Calculated properties

Nb-doped Σ11 (113)[1$\bar{1}$0] symmetric tilt grain boundary in fcc Rh, solute on the Rh site 2.3 Å away from the interface plane, boundary area of 0.84 nm² per solute atom; r²SCAN (remark: this method missed its lab check); segregation energy ΔE$_{seg}$ from a bulk Rh substitutional site (negative if bound) 0.00 eV